First-principles data

## Ba$_{2}$PdSn$_{6}$ (P-3m1)
r2SCAN+SOC results
heat of formation: -0.56 eV/atom

## CrSeI (Pmmn)
r2SCAN+rVV10 results
heat of formation: -0.88 eV/atom

## Pd2AgCu3 (P4/mmm)
r²SCAN results
heat of formation: -0.07 eV/atom

## HfZrPt$_{12}$Ag$_{2}$ (I4/mmm)
r²SCAN results
remark: doubtful: it includes the strain energy of another functional's geometry
heat of formation: -0.58 eV/atom

## IrZnIn$_{2}$ (P6$_{3}$/mmc)
MACE-MPA-0 (machine-learned potential) results
heat of formation: -0.12 eV/atom

## Y$_{5}$SnSe$_{4}$ (I4/m)
LDA results
remark: doubtful: it includes the strain energy of another functional's geometry
heat of formation: -1.71 eV/atom

## CaNiPN (P4/nmm)
LDA results
remark: doubtful: it includes the strain energy of another functional's geometry
heat of formation: -1.19 eV/atom

## Ti$_{3}$Ir$_{2}$NiSi$_{3}$ (P-62m)
MACE-MPA-0 (machine-learned potential) results
heat of formation: -0.84 eV/atom

## Pb4STeSe2 (P21/m)
PBEsol results
heat of formation: -0.48 eV/atom

## RbCl2 (I4/mmm)
HSE06 results
heat of formation: -1.40 eV/atom

## In$_{5}$PAs$_{2}$Sb$_{2}$ (Imm2)
PBEsol results
heat of formation: -0.13 eV/atom

## Cu$_{2}$HgSiTe$_{2}$S$_{2}$ (Fmm2)
r²SCAN results
heat of formation: -0.28 eV/atom

## In$_{4}$TeS$_{3}$ (Pm)
HSE06 results
remark: doubtful: it includes the strain energy of another functional's geometry
heat of formation: -0.51 eV/atom

## LaY3Co2In2 (Cm)
r²SCAN results
heat of formation: -0.26 eV/atom

## Ag$_{2}$SiSeTe$_{2}$ (Cmc2$_{1}$)
PBEsol results
heat of formation: -0.08 eV/atom

## In2AlPSbAs (Pm)
PET-OMAD-S (machine-learned potential) results
heat of formation: -0.19 eV/atom